Compound	Symmetry	System	Functional	Remark	Result
Ti2Fe2Rh2GaAl	P-4m2	neutral Ti-on-Fe antisite (Ti_Fe), supercell size: 32 atoms	r2SCAN meta-GGA	doubtful	mean outward relaxation of the nearest neighbours around the defect 0.072 angstrom; displacement d_max of the most displaced host atom 0.085 angstrom
L12 CrPt3	Pm-3m	Cu substituting for Cr, 1 in 8	SCAN+rVV10	doubtful	net spin magnetic moment per cell 21.52 μ_B
BaPtAuBi2 (100)	P2_1/m	10.0-Å-thick slab	r2SCAN meta-GGA	-	E_surf 0.56 J m-2
Au8Ag3In2	Cmmm	neutral Au-on-Ag antisite (Au_Ag) (12-fold site), pure-element reservoirs, 26-atom supercell	PET-MAD-S 1.6 (machine-learned potential)	-	formation energy E_f 0.10 eV
Ca5MgS6	C2/m	-	DFT (PBEsol)	-	compression modulus 64 GPa
LaZn2Al2	I4/mmm	-	DFT-LDA	-	electronic density of states near the Fermi level (within about 0.4 eV) 0.298 states/eV per atom
CaRuGa2	Pnma	-	MACE-MPA-0 (machine-learned potential)	without LO-TO splitting	highest-frequency Γ mode without LO–TO splitting 230 cm⁻¹
ScHf5C6	C2/m	Zr substituting for Hf (Zr_Hf) (site 1 of 3), 1 out of 20	HSE12s	-	electronic density of states near the Fermi level (within about 0.4 eV) 0.196 states/eV per atom
Y3Zn2Al3	Cmcm	neutral Al-on-Zn antisite (Al_Zn), pure-element reservoirs, 48-atom supercell	DFT (PBEsol)	-	formation energy E_f -0.06 eV
Ni2SnAs	Pmmn	-	DFT (PBEsol)	-	electronic density of states near the Fermi level (within about 0.4 eV) 0.518 states/eV per atom
FeCo2Ni2	R3m	-	MEAM (force field)	-	polycrystalline shear modulus in the Voigt-Reuss-Hill approximation 82.94 GPa; Hill Young's modulus E_H 219.7 GPa; elastic constant C11 330.5 GPa; elastic constant C12 146.7 GPa; elastic constant C13 143.5 GPa; elastic constant C33 352.5 GPa
Sc4C3	I-43d	-	r2SCAN meta-GGA	-	directional harmonic mean hole mass ⟨1/m_h*⟩⁻¹ 0.173 m_e; polycrystalline shear modulus in the Voigt-Reuss-Hill approximation 70.14 GPa; Hill Young's modulus E_H 175.8 GPa; elastic constant C11 222.8 GPa; elastic constant C12 66.46 GPa; elastic constant C44 65.26 GPa
Al2O3	P6_3/mmc	neutral Al vacancy defect (Vac_Al) (5-fold site), supercell size: 40 atoms	DFT (PBEsol)	-	net spin magnetic moment per cell 3 μ_B; largest local magnetic moment (spin contribution) 0.423 μ_B
Nb5S2	I4/mmm	(110) surface, 9.5 Å film	r2SCAN+rVV10	-	E_surf 1.83 J m-2
In2Ge2O7	Fd-3m	Sr substituting for In, 1 in 8	mBEEF	doubtful: it includes the strain energy of another functional's geometry	energy of substitution -1.18 eV
In3Ga4PAs6	R3m	neutral As vacancy defect (Vac_As) (site 6 of 6), supercell size: 42 atoms	DFT-LDA	doubtful: the moment doesn't fit the electron count, so bands are partly filled on this k-mesh	net spin magnetic moment per cell 0.703 μ_B; largest local magnetic moment (spin contribution) 0.126 μ_B
In3PAs2	P-3m1	neutral P vacancy, 24-atom cell, from the pure elements	HSE06 hybrid DFT	doubtful: it includes the strain energy of another functional's geometry	formation energy E_f 0.18 eV
Nb2CoNi3 (10-10)	P6_3/mmc	4.1-Å-thick slab	PBEsol+DMFT	-	max. long-lived d moment (PM state) 0.434 μ_B; largest instantaneous d-shell moment m_inst 1.776 μ_B; ratio of the quasiparticle effective mass to the band mass 1.497
Cr3Ru	P4/mmm	-	r2SCAN meta-GGA	doubtful	electronic density of states near the Fermi level (within about 0.2 eV) 0.890 states/eV per atom; average electron speed at the Fermi level 2.153 10⁵ m/s; spin polarisation near the Fermi level 77.07 %; largest local magnetic moment (spin contribution) 2.377 μ_B
Ga6AlInAs7Sb	Cm	-	PET-OMAD-S (machine-learned potential)	-	polycrystalline shear modulus in the Voigt-Reuss-Hill approximation 33.04 GPa; Hill Young's modulus E_H 83.69 GPa; highest Γ-point phonon frequency of the simulation cell 328.6 cm⁻¹; mixing energy relative to Ga6Al2As7Sb and Ga6In2As7Sb in the Cm structure 1.782 meV atom⁻¹; ν (Hill average) 0.266; empirically estimated Vickers hardness 4.989 GPa
SnSTe	Imma	neutral Sn vacancy defect (Vac_Sn) (6-fold site), supercell size: 36 atoms	WC	-	electronic density of states near the Fermi level (within about 0.4 eV) 0.317 states/eV per atom
Al4GaN3As2	P1	-	DFT (PBEsol)	-	ΔH_f -0.71 eV per atom
Ru5CuAl6	C2/m	Si substituting for Al (next to 6 Al, 2 Cu and 6 Ru), 1 in 12	r2SCAN-L	-	electronic density of states near the Fermi level (within about 0.4 eV) 0.415 states/eV per atom
Sc2AlN3	-	(100)-oriented film, film thickness ~11 Å, {211}-oriented with respect to the parent cubic axes, In in place of the outermost Sc	r2SCAN meta-GGA	-	vacuum work function 5.13 eV